| crystal | system | theory | saddle-point distance R(H···C) of the bond formed in the reaction [Å] | TS bond length of the scissile P-H bond [Å] | lower bound on the imaginary barrier frequency ω‡ [1/cm] |
|---|---|---|---|---|---|
| otherwise hydrogen-terminated diamond (111) | reaction PH2* → PH* + H* (decomposition of an adsorbed fragment; the group's H moves to a surface C atom that is two bonds from its site) at two neighbouring top atoms (C-PH2 and bare C), slab area 0.88 nm² per cell | r2SCAN+rVV10 | 1.60 | 1.63 | 1332 |